Computed values

NiZn2 (space group Pnma) / r²SCAN / average Ni Bader charge -0.31 e / average Zn Bader charge 0.15 e
Y$_{5}$Rh$_{4}$Cu (space group #123) / r²SCAN / shear modulus μ 36.1 GPa / E 97.2 GPa / Poisson ratio 0.35 / ρ$_{calc}$ 7.58 g/cm3 / bulk modulus under hydrostatic loading 105 GPa / universal anisotropy index (5G_V/G$_{R}$ + K$_{V}$/K$_{R}$ − 6) 0.23
Rb$_{3}$TlV$_{2}$Cl$_{9}$ (space group #12) / r2SCAN+U+rVV10 / magnitude of the V spin magnetic moment with spin-orbit coupling 2.10 μB
LiCaLaS$_{3}$ (space group #62) / r2SCAN+SOC / VB spin splitting 0.00 meV / coefficient α of the SOC-induced valence-band spin splitting 0.00 eV Å / conduction-band spin splitting Δ$_{c}$ 0.00 meV / spin-splitting strength α in the conduction band 0.00 eV Å
Ta$_{2}$WGe$_{6}$ (space group #21) / r²SCAN / reflectance at a wavelength of 450 nm 55 % / reflectance at a wavelength of 550 nm 57 % / reflectance at a wavelength of 633 nm 56 % / reflectance at a wavelength of 650 nm 56 %
NaEuB$_{12}$ (space group #225) / r²SCAN / percentage of solar radiation absorbed by an opaque slab 69 % / visible light transmittance of a 10 nm film 77 % / mean imaginary dielectric constant ε₂ due to interband transitions at wavelengths of 800 to 2500 nm 15
MnRuPdGa (space group #216) / r²SCAN / magnetic moment 0.00 μB per atom
La$_{8}$AuIn$_{2}$ (space group #12) / r²SCAN / average La Bader charge 0.70 e / average Au Bader charge -2.12 e / average In Bader charge -1.74 e
TlVAsI$_{6}$ (space group #149) / r2SCAN+U+rVV10 / ΔH$_{f}$ -0.46 eV per atom
VNi2Ir2 (space group C2/m) / r²SCAN / bare conduction-electron plasma energy E$_{p}$ 4.35 eV / smallest eigenvalue of the unscreened plasma frequency tensor 4.09 eV / plasmonic FOM (−Re ε/Im ε) at 633 nm 0.03 / percentage of solar radiation absorbed by an opaque slab 31 % / visible light transmittance of a 10 nm film 9 % / spectral width of the hyperbolic regime 0.00 eV
RbAgS (space group #194) / r2SCAN+rVV10 / conduction-band effective mass parallel to the ab plane 0.12 mₑ / electron effective mass along c 0.43 mₑ
Sn$_{3}$S$_{2}$Cl$_{2}$ (space group #12) / r2SCAN+rVV10 / valence-band hole effective mass at an angle of 31° to the reciprocal axis c* 0.17 mₑ / effective mass of holes in the b direction 1.1 mₑ / hole effective mass at 12° from [10$\bar{1}$] 2.3 mₑ
BaAuGa2Si (space group Imm2) / r²SCAN / volume per atom 21.8 Å3/atom
Sc$_{2}$Mn$_{4}$Si$_{5}$ (space group #72) / r²SCAN / plasma frequency 1.01 eV / Fermi-surface rms average of v$_{F}$ 1.39 ×10⁵ m/s / ρ$_{0}$ × λ 72.7 ×10⁻¹⁶ Ω m² / lowest Drude plasma frequency 0.75 eV / maximum plasma energy ħω_p 1.21 eV / ρλ product along the best axis 53.2 ×10⁻¹⁶ Ω m²
Fr$_{2}$CaH$_{4}$ (space group #139) / r2SCAN shifted to the HSE06 gap / RI (long-wavelength limit) 1.79 / high-frequency relative permittivity 3.20 / refractive index at 589 nm 1.84 / double refraction at long wavelengths 0.004 / birefringence (λ = 589 nm) 0.007 / Abbe number V$_{d}$ 18
Ba$_{2}$MgIn$_{3}$Al$_{4}$ (space group #115) / r²SCAN / ρ$_{calc}$ 4.70 g/cm3